r2SCAN+rVV10//rev-vdW-DF2 gives the reaction AlH3(N(CH3)3)* → AlH3* + N(CH3)3* on Ru(0001) precovered with 13.8 Al per nm² (surface cell area 1.02 nm²) (remark: the same calculation in rev-vdW-DF2 missed its lab check on clean surfaces' barriers; an adsorbed state may be short-lived; the surface itself rearranges; no saddle, as the path falls straight to the products; the top lies below the separated reactants or products) an activation energy along the proposed path, from the adsorbed reactant of -0.38 eV.